At the HSE06 level, H_{i} in m-HfO2 (total magnetic moment 1 μB for q = 0 and 0 μB for q = -1) (remark: one charge is never the lowest (negative U); the host also self-traps holes; such energies were too low in their lab check) shows an Eem^vert (h⁺ capture, initial q = -1) of 1.04 eV and a vertical optical ionization energy, hole to the valence band, initial charge state 0 of 4.70 eV.

At the DD-r2SCAN level, a nearest-neighbor Mg_{Si}–V_{N} pair in beta-Si3N4 (nitrogen site having 3 silicon neighbours, mean distance 1.73 Å, excess of spin-up over spin-down worth 0 μB at charge +1 and 1 μB at charge 0) (remark: one charge is never the lowest (negative U); such values missed their lab check) shows an Eem for electron capture at q = +1 (vertical, if radiative) of 2.61 eV, a vertical photoionization energy for electron emission from charge state 0 of 6.58 eV, an Eem^vert (h⁺ capture, initial q = 0) of 0.37 eV and a vertical optical ionization energy, hole to the valence band, initial charge state +1 of 4.34 eV.